Relaxed structures from a DFT study of the aqueous cleavage of the Si-O bond of Si(OH)3-OAl(OH)2(H2O) (a cluster model of a silicate of Al) by HF2⁻; 3 further explicit waters

They can include metastable forms and fragments. Learned potentials proposed many of the starting structures.

An intermediate (1 Al, 2 F, 14 H, 10 O and 1 Si atoms, charge -1, singlet), relaxed in B3LYP-D4 in a continuum of water:
28
pbc="F F F"
O 1.403 -1.439 -1.61
Al 1.438 0.318 -1.104
O 2.844 1.091 -1.771
O 0.015 1.054 -1.913
O 1.289 0.302 0.6
Si 0.285 0.197 1.882
O 0.864 0.475 3.437
O 0.515 -1.535 2.062
O -1.381 -0.007 1.63
F -1.801 -0.256 -2.637
F -0.041 2.007 1.797
O -2.341 -1.624 -0.42
O 0.042 -2.885 -0.149
O -0.913 3.09 -0.46
H 1.373 -1.697 -2.544
H 3.706 0.889 -1.384
H -0.354 1.86 -1.452
H -0.863 0.415 -2.272
H 0.819 1.408 3.689
H 0.046 -1.914 2.818
H -2.05 -1.024 0.306
H -1.854 0.835 1.564
H -2.19 -1.111 -1.251
H -0.885 -2.571 -0.324
H 0.806 -2.121 -1.017
H 0.253 -2.448 0.734
H -0.57 2.762 0.408
H -0.453 3.928 -0.62

An intermediate (1 Al, 2 F, 14 H, 10 O and 1 Si atoms, charge -1, singlet), relaxed in B3LYP-D4 in a continuum of water:
28
pbc="F F F"
O 1.214 -1.119 -1.628
Al 1.36 0.672 -0.857
O 2.978 0.959 -1.491
O -0.075 1.202 -1.862
O 1.049 0.033 0.736
Si -0.031 0.04 1.942
O 0.451 0.282 3.531
O -0.068 -1.689 2.113
O -1.678 0.139 1.575
F -1.847 -0.053 -2.744
F -0.087 1.978 1.852
O -2.71 -1.339 -0.571
O -0.345 -2.752 -0.345
O 1.364 2.557 -0.143
H 1.09 -1.221 -2.583
H 3.394 0.213 -1.942
H -0.355 2.126 -1.79
H -0.94 0.571 -2.304
H 0.519 1.221 3.755
H -0.692 -2.02 2.773
H -2.387 -0.791 0.181
H -1.975 1.055 1.475
H -2.452 -0.837 -1.381
H -0.192 -2.451 0.592
H 0.591 -1.777 -1.16
H -1.248 -2.394 -0.527
H 0.829 2.498 0.706
H 2.239 2.898 0.098

The reactants' complex (1 Al, 2 F, 14 H, 10 O and 1 Si atoms, charge -1, singlet), relaxed in B3LYP-D4 in a continuum of water:
28
pbc="F F F"
O 1.574 -1.574 -1.107
Al 1.365 0.298 -0.598
O 2.877 0.622 -1.441
O -0.234 0.371 -1.551
O 1.149 -0.149 1.084
Si 0.095 -0.589 2.212
O -0.669 0.702 2.875
O 0.839 -1.396 3.452
O -1.033 -1.63 1.635
F -0.239 -3.103 -0.341
F -0.78 2.77 1.332
O 1.141 2.195 -0.147
O -1.497 -1.84 -2.216
O -2.129 1.983 -0.725
H 1.778 -1.77 -2.034
H 3.188 1.536 -1.442
H -0.958 1.013 -1.258
H -0.703 -0.476 -1.837
H -0.743 1.516 2.301
H 1.505 -0.905 3.956
H 1.163 2.836 -0.873
H -0.745 -2.235 0.895
H 0.37 2.465 0.47
H -1.123 -2.424 -1.499
H 0.864 -2.242 -0.799
H -2.44 -1.748 -2.013
H -2.896 1.457 -0.452
H -1.718 2.317 0.121
